DFT results

At the r2SCAN with HSE06 band edges + a polaron self-interaction correction level, Be on Si's site in Si2ON2 in Cmc21 (in the growth that favours it most, with chemical potentials relative to the elements of -2.09 eV for Be and -1.6 eV for Si) (remark: not checked against measurements) shows a formation energy with Fermi level at valence band top (charge -1) of 6.29 eV.
According to PBE0-D3(BJ)//ωB97X-D3(BJ), the gas-phase dissociative electron attachment e⁻ + GaMe3(CO) → GaMe2(CO) + CH3⁻ (remark: not checked against measurements) has a thermochemical threshold energy at 0 K of 2.78 eV.